Simulation summary

At the r2SCAN level, an O vacancy with one H 3.0 Å away (charge 0; as H on metal; the missing O was bonded to 3 Ga; the metals nearest to the vacant site are Ga at 1.6 Å, Ga at 1.8 Å, Ga at 2.2 Å, Ga at 3.5 Å and Ga at 3.5 Å) in amorphous indium-gallium oxide (1:5 In:Ga) (remark: not checked against measurements; a learned potential made the glass; this form is never the stable one in HSE06) shows an rms width of the whole ESR spectrum from In, Ga and H hyperfine coupling of 83.0 mT, an overall ESR hyperfine broadening from In, Ga and H nuclei (standard deviation σ, single dominant nucleus excluded) of 16.9 mT and an effective fraction of the ~180-atom cell over which the spin is delocalised (participation ratio) of 0.035. According to LAK on r2SCAN geometries, an O atom (bonded to 1 In and 2 Ga; 3.38 Å from the defect) at an O vacancy (charge +2; the missing O was bonded to 2 Ga and 1 Zn; nearest metals Zn at 2.1 Å, Ga at 2.4 Å, Zn at 2.9 Å, Ga at 2.9 Å and In at 3.1 Å) in amorphous InGaZnO₄ (remark: such values missed their lab check; a learned potential made the glass) has a ¹⁷O QCC (C_Q) of 5.10 MHz. At the HSE06 level, three-coordinate B bonded to three Ge atoms in place of a dangling-bond Ge near the HfO₂/Ge(001) boundary (0.6 Å deep in Ge, interface 2, bottom Ge(001)/HfO₂ interface) (remark: one site in one model; shallow levels aren't counted) shows an equilibrium charge state at EF = E_VBM of Ge of 0.00 e and a q(EF = EC), Ge of -1 e. According to harmonic transition-state theory on RPBE//rev-vdW-DF2, the reaction SiHCl3* → SiCl3* + H* on Ni/Si-terminated NiSi(111) precovered with 7.8 Ni per nm² (1.16 nm² cell) (remark: an adsorbed state may be short-lived; it may split as it lands; no saddle, as the path falls straight to the products; may be too fast, as any rise to the separated fragments isn't counted) has a log10 of the forward rate constant in s⁻¹ at 200 °C of 10.8, a log10 of the forward rate constant in s⁻¹ at 300 °C of 11.1 and a log10 of the forward rate constant in s⁻¹ at 400 °C of 11.3. According to r2SCAN, Hf on Ge's site next to P on Ge's site in alpha-quartz GeO2 (P3121) (charge +1, C1 symmetry, local vibrational mode: the 9th highest of 9, in a phonon gap) has a fractional contribution of the defect's phosphorus atom to the kinetic energy of the mode of 0.16, a fraction of the mode's kinetic energy on one O atom 1.52 Å from the defect P atom of 0.16, a fraction of the mode's kinetic energy on one O atom 1.53 Å from the defect P atom of 0.16, a fraction of the mode's kinetic energy on an O atom 1.55 Å from the defect's P (larger fraction of 2 such atoms) of 0.12, a mode kinetic energy fraction on the larger contributor of 2 nearby Ge atoms of 0.10 and a fraction of the mode's kinetic energy on a nearby Ge atom (smaller contribution of 2 such atoms) of 0.08. At the TASK level, interstitial H near the interface of SiO2 on Si(001) (model 2) (1.1 Å into the Si from interface 1, bonded to 2 Si at charge +1, bonded to 1 Si at charge -1) (remark: one site in one model; includes a wider rearrangement of the stack; its depth differs with its charge; the same calculation in HSE06 missed its lab check) shows a defect effective U parameter centered on charge state 0 of -0.02 eV. According to BEEF-vdW on rescaled rev-vdW-DF2 geometries, Hf substituting for one Si atom at a depth of 2.3 Å in Mo/Si-terminated tetragonal MoSi₂(110) (remark: the same calculation in rev-vdW-DF2 missed its lab check on pure metals) has a Hf-for-Si substitution energy vs. solid hafnium and silicon of 1.44 eV and a ΔE_seg (this site minus the equivalent site at 4.5 Å depth) of -0.19 eV. At the optB88-vdW//rev-vdW-DF2 level, AlH3(N(CH3)3) adsorbed on Ir(111) precovered with 2.5 Me-amd per nm² (1.61 nm² cell, Me-amd: N,N'-dimethylacetamidinate) (remark: the same calculation in rev-vdW-DF2 missed its lab check on clean surfaces; it may split as it lands) shows a ΔE_ads (negative for stable adsorption) of -3.34 eV. At the r2SCAN level, a freestanding (110) thin film (t = 1.12 nm) of W (Im-3m, cubic) (5 atomic layers thick, top surface covered by an ordered chlorine overlayer at 7 atoms nm⁻²) (remark: this method missed its lab check on elements' work functions) shows a work function Φ averaged over both faces of 4.62 eV. At the HSE06 ΔSCF on r2SCAN+rVV10 geometries level, an S atom (in C8H19MoN2S; bonded to H and Mo; accepting an H bond from O) of the adsorbed product of the step O-Mo(NtBu)2(NMe2)* + H2S → O-Mo(NtBu)2(SH)* + HNMe2 (earlier: Mo(NtBu)2(NMe2)2 binds at O-H and loses NMe2 as HNMe2) on α-cristobalite SiO2(101) with 4.9 single silanols per nm² (coverage 0.61 per nm²) (remark: not checked against measurements; the product may have lower forms) shows a sulfur 2p3/2 core-electron binding energy shift (ΔCEBE) from S bonded to 2 H in gaseous H₂S of -2.01 eV. At the HSE06 ΔSCF on r2SCAN+rVV10 geometries level, a surface Hf atom (bonded to 6 O; 1.5 Å below the adsorbate-free surface's top heavy atom) beside reacted Zr(NMe2)4 (turned into C8H26N4Zr (with H2 from the slab, on O)) on hydroxylated (001) face of monoclinic-phase HfO₂ bearing 7.6 bridging OH groups per square nanometer (adsorption density 0.95 nm⁻²) (remark: its lab check passed, but had no case like this; its calibration, in a metal, may not carry over; other products may be lower; less sure for a transition metal in a compound) shows a Hf 4f7/2 BE (vs. E_vac of the adsorbate-free surface, one-point calibration to experiment) of 21.07 eV. At the RPBE at r2SCAN's lattice level, vanadium at the silicon position paired with magnesium at the silicon position in 4H-SiC (4H polytype, charge 0, Cs symmetry, local vibrational mode: the 3rd highest of 3, mostly of atoms other than the defect's Mg, in a phonon gap) (remark: its lab check passed, but had no case like this) shows a harmonic frequency calculated in the 96-atom host supercell with one k-point of 660 cm-1.